Crystal  Space group  System  Method  Result
Cs2Hg3Se4  No. 72  -  r2SCAN+rVV10  phonon contribution to the Helmholtz free energy (T = 50 K) 13 meV per atom; phonon contribution to the Helmholtz free energy (T = 100 K) 2 meV per atom; phonon contribution to the Helmholtz free energy (T = 200 K) -35 meV per atom; phonon contribution to the Helmholtz free energy (T = 298 K) -84 meV per atom; phonon contribution to the Helmholtz free energy (T = 600 K) -280 meV per atom; phonon contribution to the Helmholtz free energy (T = 1000 K) -599 meV per atom
BaSrBiSbO6  No. 146  mobile electrons  r2SCAN + spin-orbit coupling  thermopower at 600 K for a doping level of 1e+18 cm⁻³ -598 uV/K; thermopower at 600 K for a doping level of 1e+19 cm⁻³ -401 uV/K; thermopower at 600 K for a doping level of 1e+20 cm⁻³ -216 uV/K; thermopower at 600 K for a doping level of 1e+21 cm⁻³ -89 uV/K